We ran rev-vdW-DF2 on an ordered monolayer of the phosphonic acid C6H7O3P (R-PO(OH)2 → RPO3H* + ½ H2, R = phenyl) on bare Nb(110) (3.72 molecules per nm², 2 per cell) (remark: a ring has leant over, and binds through its carbons; a proton has passed between the heads, so the equation gives their average form) and found that its mean number of bonds to the surface is 8.5 per molecule, its mean bond length from the molecule's O to the surface's Nb is 2.29 Å and its mean bond length from the molecule's C to the surface's Nb is 2.44 Å.

We ran RPBE//rev-vdW-DF2 on the reaction Mo((CH3)3CN)2(N(CH3)2)* → Mo((CH3)3CN)(N(CH3)2)* + (CH3)3CN* on Mo/Si-terminated tetragonal MoSi2(110) (remark: this method puts whole depositions too far uphill) and found that its reaction energy (each species adsorbed separately) is -0.72 eV.

We ran r2SCAN+rVV10 on F-adsorbed Ag(111) (θ = 27.8 F/nm², initially adsorbate-free surface) (0.86 nm^2 surface supercell) (remark: a rebuilt layer, which a real surface needn't reach) and found that its mean Bader charge before the modification (lifted surface Ag bonded to 3 F of the added atoms) is 0.00 e, its mean Bader charge after the modification (lifted surface Ag bonded to 3 F of the added atoms) is 0.56 e, its mean length of the intact back bonds to Ag before the modification (lifted surface Ag bonded to 3 F of the added atoms) is 2.881 Å and its mean length of the intact back bonds to Ag after the modification (lifted surface Ag bonded to 3 F of the added atoms) is 2.904 Å.

When O vacancy in the vicinity of the a-HfO₂/a-La₂O₃ interface (site in the amorphous HfO₂ film, 1.2 Å off interface 2, bonds to 3 hafnium and 1 lanthanum) is calculated with HSE (remark: one site in one model; a metastable level; the glass itself may hold the carrier; a lower structure may be missing; this method missed its lab check), the transition level above valence band of amorphous La2O3 (+2/+1) is 4.11 eV, the transition level below conduction band of amorphous La2O3 (+2/+1) is 0.62 eV, the transition level above valence band of amorphous HfO2 (+2/+1) is 4.85 eV and the transition level below conduction band of amorphous HfO2 (+2/+1) is 0.71 eV.

We ran rev-vdW-DF2 on interstitial boron just below the ruthenium (101̄0) surface (1.4 B/nm², most stable site at depth ≤ 2.15 Å) (remark: this method missed its lab check on pure metals; a host atom moved far off its site) and found that its absorption energy (B taken from gaseous BH3 minus 3/2 H2, negative if exothermic) is -0.65 eV and its energy relative to B on the surface is 0.70 eV.

We ran r²SCAN on a Ga atom (bonded to 4 O; 3.73 Å from the defect) at an O vacancy holding one H (charge +1; as H on metal; the missing O was bonded to 2 In and 1 Ga; nearest metals Ga at 1.7 Å, In at 2.4 Å, In at 2.6 Å, In at 3.3 Å and In at 3.6 Å) in non-crystalline In–Ga–Zn oxide with [In]:[Ga]:[Zn] = 4:1:1 (remark: not checked against measurements; a learned potential made the glass; without the cell's charged background, about 0.2 eV higher per unit of positive charge; with the core hole its sign may differ) and found that its initial-state Ga 1s binding-energy shift (relative to its element's mean in the defect-free film) is -0.27 eV and its initial-state Ga 1s binding-energy shift (relative to the same atom without the defect) is 0.10 eV.

When SiH2Cl2 adsorbed on hydroxylated α-Al2O3(1-102), with 4.1 terminal OH and 4.1 bridging OH per nm² (coverage 0.82 per nm², reacted: split into SiH2Cl (on O) and Cl (on Al), 1 Si-Cl bond opened) is calculated with HSE06-D3//r2SCAN+rVV10 (remark: not checked against measurements; other products may be lower), the reactive adsorption energy from the gas (negative if exothermic) is -1.94 eV.

We ran rev-vdW-DF2 on SiH adsorbed on Si-terminated Mo₃Si(110) with 14.8 × 10¹⁴ atoms/cm² of predeposited Si (cell cross-section 1.35 nm^2) (remark: an adsorbed state may be short-lived; the layer has a lower arrangement that the search missed) and found that its shortest bond from adsorbate Si to surface Si is 2.39 Å and its Si-H bond length within the adsorbate is 1.51 Å.

We ran HSE on C at an interstitial site near the interface between (0001)-oriented 4H-SiC and its Al₂O₃ overlayer (0.6 Å deep in amorphous Al₂O₃, counted from interface 2 (C face (0001̄) of 4H-SiC), coordinated by 1 C and 1 O at charge +2, by 1 Al, 1 C and 1 O at charge -4) (remark: one site in one model; a metastable level; the glass itself may hold the carrier; includes a wider rearrangement of the stack; not converged with the cell's size; this method missed its lab check) and found that its transition level above valence band of 4H-SiC (-2/-3) is 2.14 eV, its transition level below conduction band of 4H-SiC (-2/-3) is 1.00 eV, its transition level above valence band of amorphous Al2O3 (-2/-3) is 4.52 eV and its transition level below conduction band of amorphous Al2O3 (-2/-3) is 0.91 eV.

When the vacancy-yttrium pair (VO–YHf) in m-hafnium(IV) oxide (q = -1, 3-fold coordinated O site, host O–Hf bond lengths 2.04–2.14 Å) is calculated with r²SCAN (remark: such values missed their lab check), the initial-state O 1s binding-energy shift from the perfect crystal (one atom 2.2 Å from the defect's centre) is -0.42 eV, the initial-state O 1s binding-energy shift from the perfect crystal (one atom 2.4 Å from the defect's centre) is -0.60 eV, the initial-state O 1s binding-energy shift from the perfect crystal (one atom 2.5 Å from the defect's centre) is -0.42 eV, the initial-state O 1s binding-energy shift from the perfect crystal (one atom 2.6 Å from the defect's centre) is -0.34 eV, the initial-state O 1s binding-energy shift from the perfect crystal (one atom 2.9 Å from the defect's centre) is -0.02 eV and the initial-state O 1s binding-energy shift from the perfect crystal (one atom 3.1 Å from the defect's centre) is -0.09 eV.

When the splitting of a free OsO₃F₂ molecule into neutral OsO₂F₂ and O fragments is calculated with CCSD(T)//ωB97X-D3(BJ) (remark: not checked against measurements; some of this molecule's thresholds have a large triples correction), the bond dissociation energy at 0 K is 3.63 eV.

We ran RPBE on B at the Ir(111)/TaN(0001) coincidence interface with N-terminated WC-type TaN (one solute per 1.02 nm² of interface, lattice-matched at 16:13 surface cells with a 13.9° twist, mismatch strain of 2.7% and 2.7% taken up by TaN) (remark: not checked against measurements; an idealized interface, with no sites tried inside the TaN) and found that its segregation energy from an interstitial site in bulk Ir (negative if bound) (most stable site) is -1.60 eV.

We ran LAK on r2SCAN geometries on a Zn atom (bonded to 4 O; 3.45 Å from the defect) at an O vacancy holding one H (charge +1; as H on metal; the missing O was bonded to 4 Zn; nearest metals Zn at 1.9 Å, Zn at 2.0 Å, Zn at 2.1 Å, Zn at 2.7 Å and Zn at 3.4 Å) in amorphous In-Zn-O with In:Zn = 1:3 (remark: such values missed their lab check; a learned potential made the glass) and found that its quadrupole coupling C_Q of ⁶⁷Zn is 19.5 MHz.

We ran PBE0-D3(BJ) on r2SCAN+rVV10 geometries on the reaction S-S + HCl → S-Cl + H-S of one molecule with one S-S bond in GeS₂ in non-crystalline form (at one 2.06 Å bond picked for a low transition state, with the attacked S bonded to 1 S and 1 Ge, and the leaving S to 2 S at an angle of 107° to the bond) (remark: a learned potential made the glass; the highest of 3 saddles; a higher saddle may lie on the way) and found that its calculated gap of the cell at Γ (at the transition state) is 3.21 eV.

We ran r²SCAN on an O vacancy with 2 N in place of 2 O beside it near the interface of amorphous Al2O3 on amorphous InGaZnO4 (2.4 Å into the amorphous InGaZnO4 from interface 1) (remark: one site in one model; the glass itself may hold the carrier; involves a charge at which two N have bonded as N2 or its anion; a nearby site is lower; a lower state of another sort isn't counted; the defect moves or rebonds away from this site; includes a wider rearrangement of the stack; the same calculation in HSE06 missed its lab check) and found that its transition level above valence band of amorphous InGaZnO4 (+5/+4) is 1.18 eV.

When a Zn atom (bonded to 4 O; 2.29 Å from the defect) at an O vacancy with one H 4.2 Å away (charge -1; as H on metal; the missing O was bonded to 1 Ga and 3 Zn; the metals nearest to the vacant site are Zn at 1.4 Å, Zn at 1.4 Å, Zn at 1.6 Å, Zn at 3.4 Å and Zn at 3.4 Å) in amorphous In-Ga-Zn oxide (In:Ga:Zn = 1:3:6) is calculated with LAK on r2SCAN geometries (remark: such values missed their lab check; a learned potential made the glass; metals trap two of the electrons, and in HSE06 such forms are almost never as stable as charge +1), the quadrupole coupling C_Q of ⁶⁷Zn is 19.0 MHz.

When the Ge dangling bond backed by Si_2Ge, with added Cl, in the interface region of SiO₂ on a strain-relaxed Si₀.₇₅Ge₀.₂₅(001) substrate (depth in Si₀.₇₅Ge₀.₂₅ = 0.9 Å, relative to interface 1) is calculated with HSE (remark: one site in one model; shallow levels aren't counted; a lower structure may be missing), the stable charge across the gap of Si0.75Ge0.25 is 0.00 e.

When the hydrogen-gallium pair (Hᵢ–Ga_{As}) in zinc blende gallium monoarsenide (F4̄3m) (spin state with total moment 0 μB for defect charge +1 and 1 μB for defect charge 0) is calculated with HSE (remark: the spin is unsure; from an extrapolated curve; such barriers missed their lab check, and real ones can be far lower), the classical capture barrier from the configuration-coordinate curves (electron capture at charge +1) is 0.17 eV.

We ran PBEsol on HSE06 geometries on Ta on Hf's site in HfZrO4 (Pc) (polar orthorhombic phase, Hf and Zr in alternate (001) planes, charge -1, spin 1, about C1 symmetry, nucleus: Hf with 7 O at 2.05 to 2.22 Å, 3.48 Å from the atom with the most spin) and found that its net spin on the atom (in its Voronoi cell) is 0.017 electrons.

When an O atom (bonded to 2 In, 1 Ga and 1 Zn at 1.83 to 2.35 Å) in non-crystalline In–Ga–Zn oxide with [In]:[Ga]:[Zn] = 2:1:3 (defect-free, melt-quenched sample 7) is calculated with HSE06 on r2SCAN geometries (remark: such values missed their lab check; a learned potential made the glass), the quadrupole coupling C_Q of ¹⁷O is -2.93 MHz.

When the scandium-lithium pair (ScAl–LiAl) in wurtzite aluminium nitride (P6₃mc) (charge -1, spin 1/2, about Cs symmetry, nucleus: N with 3 Al at 1.84 to 1.89 Å, 1 Li at 1.98 Å and 1 Sc at 2.78 Å, 3.35 Å from the atom with the most spin) is calculated with HSE, the principal ¹⁴N hyperfine value (smallest in size) is 1.00 MHz, the principal ¹⁴N hyperfine value (middle in size) is 1.02 MHz, the principal ¹⁴N hyperfine value (largest in size) is 5.16 MHz and the core-polarization part of the isotropic ¹⁴N hyperfine coupling is -1.25 MHz.

When the etch step HF(g) → F (on 1 Ga) + H (on 1 P) (HF splitting its H-F bond, starting over Ga and P) on bare GaP(110) surface (1.25 nm^2 surface supercell) is calculated with transition-state theory on ωB97M-V//r2SCAN+rVV10 (remark: not checked against measurements), the log10 of the rate of crossing the barrier in s⁻¹ (from the gas at 1 Torr, per free site, 600 °C) is 4.8, the log10 of the rate constant of crossing the barrier in s⁻¹ (from the adsorbed state, 25 °C) is 9.1, the log10 of the rate constant of crossing the barrier in s⁻¹ (from the adsorbed state, 250 °C) is 10.5 and the log10 of the rate constant of crossing the barrier in s⁻¹ (from the adsorbed state, 600 °C) is 11.3.

We ran r2SCAN+rVV10 on enol acetylacetone adsorbed on clean Cu(110) (molecular adsorption, coverage 0.93 nm⁻²) and found that its net Bader charge on the adsorbate is -0.37 e and its work function change on adsorption is -0.86 eV.

We ran rev-vdW-DF2 on a single B adatom on bare cubic TaN(100), distorted (remark: not checked against measurements; a lower site may have been missed; a soft, vacancy-free slab, unlike the real crystal; one such structure, met by chance) and found that its adsorption energy from the free atom, once it has entered or rearranged the surface is -6.483 eV.

We ran r²SCAN on an O atom (bonded to 2 Ga and 2 Zn at 1.86 to 2.14 Å) in non-crystalline In–Ga–Zn oxide with [In]:[Ga]:[Zn] = 1:4:1 (defect-free, melt-quenched sample 6) (remark: such values missed their lab check; a learned potential made the glass) and found that its quadrupole coupling C_Q of ¹⁷O is 3.32 MHz and its field-gradient asymmetry η is 0.57.

We ran ωB97M-V/SMD//B3LYP-D4 on the aqueous cleavage of the Si-N bond of Si(OPO(OH)2)(OH)2-NHSiH3 (a cluster model of nitride in phosphoric acid) by F⁻ with NH4⁺ (with 3 extra water molecules treated explicitly, 1 mol L⁻¹ preassembled etchant, via an associative pathway) (remark: this method missed its lab check) and found that its electronic energy of the reactant complex relative to the separated reactants is -93.8 kJ/mol, its electronic energy of the first transition state relative to the separated reactants (Si-F forms) is -71.1 kJ/mol, its electronic energy of the intermediate relative to the separated reactants (adduct) is -135.1 kJ/mol, its electronic energy of the second transition state relative to the separated reactants (Si-N breaks) is -110.5 kJ/mol and its electronic energy of the product complex relative to the separated reactants is -129.5 kJ/mol.

We ran r²SCAN on O-site F in amorphous Ga-Zn mixed oxide ([Ga]:[Zn] = 1:1) (O position with first-shell Ga at 1.85, 1.89 Å and Zn at 2.12, 2.25 Å in the undefected host, E_F at the CB minimum, (1/2)F₂ and (1/2)O₂ as energy references) (remark: a learned potential made the glass; not checked against measurements; one site in one model) and found that its formation energy (charge +1) is -0.37 eV and its formation energy (charge -1) is 0.56 eV.

When a zero-bias junction of w-Ga₀.₆₇Sc₀.₃₃N(0001) with Rh-terminated RhAl(001) on both sides (film of 8 cation planes, ordered alloy, rarer cation arranged in zigzag chains, RhAl in the CsCl structure strained in-plane to the film, abrupt interfaces and a single domain, plane 1 at the interface P points away from) is calculated with r2SCAN+rVV10 (remark: not checked against measurements), the out-of-plane polar cation-anion offset in cation plane 7 is 0.57 Å and the out-of-plane polar cation-anion offset in cation plane 8 is 0.62 Å.

We ran HSE06//r2SCAN+rVV10 on the reaction HF(g) → HF(surface, split or whole) on hexagonal La₂O₃(0001) with 7.5 HF nm⁻² adsorbed on the initially clean surface (1.20 nm^2 surface supercell) (remark: not checked against measurements; a rebuilt layer, which a real surface needn't reach) and found that its mean reaction energy (from zero up to this coverage) is -2.49 eV and its mean reaction energy (from 5.8 per nm² up to this coverage) is -2.59 eV.

We ran transition-state theory on HSE06-D3(BJ)//r2SCAN+rVV10 with a ωB97M-V cluster correction on the reaction Ge2H6(g) → Ge2H5* + H* (dissociative adsorption; Ge2H5 goes to the Ge atom and H to the Sn atom) at the two atoms of one dimer (bare Ge and bare Sn) on otherwise H-terminated Ge(001)-(2×1) (periodic surface cell, 2.56 nm²) (remark: r2SCAN+rVV10 missed its lab check on barriers) and found that its log10 of the rate of crossing the barrier in s⁻¹ (from the gas at 1 Torr, per free site, 300 °C) is -3.7, its log10 of the rate of crossing the barrier in s⁻¹ (from the gas at 1 Torr, per free site, 400 °C) is -2.8, its log10 of the rate of crossing the barrier in s⁻¹ (from the gas at 1 Torr, per free site, 500 °C) is -2.2, its log10 of the rate constant of crossing the barrier in s⁻¹ (from the adsorbed state, 300 °C) is 2.0, its log10 of the rate constant of crossing the barrier in s⁻¹ (from the adsorbed state, 400 °C) is 3.6 and its log10 of the rate constant of crossing the barrier in s⁻¹ (from the adsorbed state, 500 °C) is 4.8.

When a Si dangling bond (backed by three Si, a centre of the Pb family) with added S near the interface of SiO2 on Si(001) (model 3) (0.9 Å into the Si from interface 1) is calculated with HISS (remark: one site in one model; one charge is only metastable; a lower structure may be missing; the passivant also bonds to other atoms; its rebonding leaves an atom further out short of a bond; the same calculation in HSE06 missed its lab check), the transition level above valence band of Si (0/-1) is 1.51 eV.

When the ligand transfer F* + BCl3 → Cl* + BFCl2, which hands Cl to a top La atom (originally bonded to 9 F; already with 1 Cl in place of as many F) on LaF₃(0001) (1.33 nm^2 surface supercell) is calculated with RPBE//r2SCAN+rVV10 (remark: not checked against measurements), the energy of the most strongly bound state found (relative to the separated reactants) is -0.55 eV.